DFT results

Task: estimate the r2SCAN molecular dynamics result for the recoil ejection of OH from the surface of monoclinic HfO₂(-111), initially bare, with 0.8 HBr per nm² added (single trajectory, recoil energy 7.527 eV, whole OH group kicked along the outward surface normal, 2 O–Hf bonds to the surface, group's O atom 1.11 Å below the topmost atom, 1.31 nm² cell, 0 K).
Answer: highest force resisting detachment of OH from the surface 3.66 eV/Å, OH height relative to its initial position at maximum force 0.71 Å, polar emission angle of OH on clearing the surface 30 degrees, tangential translational energy of the OH fragment as it breaks free of the surface 0.23 eV, rovibrational kinetic energy of OH as it clears the surface 0.07 eV and E_kin of the slab at the instant the ejected OH clears the surface 0.22 eV